r2SCAN gives a (2 1 1) slab of cubic PtZn [Pm-3m, cubic] a workfunction of 4.8 eV. r2SCAN gives tetragonal K2SrBr3Cl [P-4, tetragonal] a cell volume per atom of 31 Å3/atom. Our DFT code (PBEsol) gives HfO2: monoclinic HfO2 with 1 C and 2 N added, and 2 O removed, structure 1e8207 a total energy change from the initial state of -3.34 eV. VASP (PBE) gives Au grown on −2%-strained Pd(100) at 273 K and a deposition rate of 0.0014 ML/s an energy barrier for adatom migration on a terrace of 0.552 eV, a migration barrier over a descending step of 0.488 eV, a base-10 logarithm of the areal density of islands in cm⁻² of 12.49, an uncovered seed fraction at 1 ML of 3.66 % and a fraction of atoms intermixed into the seed by exchange of 0.0 %. HSE06+D3 gives rhombohedral CdGa2Se2S2 [R-3m, rhombohedral] a cell volume per atom of 23 Å3/atom. VASP (tuned hybrid, single points) predicts that a hole polaron in corundum Al2O3 strained by +1% and 0% has a self-localization energy of 0.781 eV and a hopping barrier of 0.299 eV. r2SCAN predicts that trigonal LiRhSe2 [P-3m1, trigonal] has a D_calc of 6.18 g/cm^3, a formation energy with respect to competing phases of -12 meV atom⁻¹ and a cohesive energy of the solid of 3.88 eV per atom. r2SCAN gives a (1 1 1) slab of tetragonal Ca2GaON [P4/nmm, tetragonal] a surface energy σ of 0.8 J/m^2. r2SCAN predicts that a (0 1 0) slab of orthorhombic SrSn [Cmcm, orthorhombic] has a workfunction of 2.0 eV. r2SCAN gives trigonal Y2O2Te [P-3m1, trigonal] a D_calc of 5.89 g/cm^3, a formation energy with respect to competing phases of 88 meV atom⁻¹ and a cohesive energy of the solid of 6.41 eV per atom. Our DFT code (r²SCAN) predicts that a solid solution of 25 mol% WS2 in MoS2, Ta-doped at a level of 10^18.5 cm⁻³, grown under hydrogen (10^−4 bar, 1100 °C, anion share 0) and thermally annealed at 675 °C (remark: hydrogen from H2 or its compound with the anion, whichever gives it the lower chemical potential; in holes, at the solubility limit) has a log₁₀(doping limit/cm⁻³) of 20.86. r2SCAN predicts that K2Pd3As [P63/mmc] has a calculated bandgap of 0.0 eV. r²SCAN+rVV10 predicts that Mg2ZnI6 [P-31m] has a formation energy from the elements of -1.0 eV per atom. r2SCAN gives KCuSe [P63/mmc] a calculated bandgap of 0.6 eV. r2SCAN predicts that rhombohedral CoAl3O6 [R-3, rhombohedral] has a formation energy from the elements of -2.8 eV per atom. r2SCAN predicts that monoclinic Na3Al3(PO4)4 [P2_1/c, monoclinic] has a net magnetization of 0.0 μB per atom. PBE predicts that the (100) surface of CdPdTe [F-43m] (another cut) has a surface energy σ of 0.5 J/m^2. r2SCAN predicts that orthorhombic CaMg2F6 [Pbcn, orthorhombic] has a net magnetization of 0.0 μB per atom. r²SCAN+rVV10 gives a (10-12) slab of hexagonal KCoS2 [P6_3/mmc, hexagonal] (alternate slab termination, spin-restricted) (remark: may be polar) a surface energy σ of 0.8 J/m^2. r2SCAN predicts that Er2ScNi2 [P4/mbm] (remark: 4f moments left out) has a net magnetization of 0.0 μB per atom. r2SCAN gives CaLaRu2Ga2 [P4mm] a formation energy from the elements of -0.5 eV per atom. r2SCAN gives tetragonal UHf2Hg2 [I4/mmm, tetragonal] a cell volume per atom of 22 Å3/atom. r2SCAN predicts that hexagonal TiP [P6_3/mmc, hexagonal] has a D_calc of 4.23 g/cm^3, a formation energy with respect to competing phases of -177 meV atom⁻¹, a cohesive energy of the solid of 5.35 eV per atom and a total density of states (TDOS) at EF of 0.39 per eV per atom. In the lab, it shows a density of 4.269 g/cm³ (X-ray). r²SCAN+rVV10 predicts that monoclinic TaNb4Te3S [Cm, monoclinic] has a D_calc of 8.76 g/cm^3, a formation energy with respect to competing phases of 69 meV atom⁻¹, a cohesive energy of the solid of 5.65 eV per atom and a total density of states (TDOS) at EF of 0.53 per eV per atom.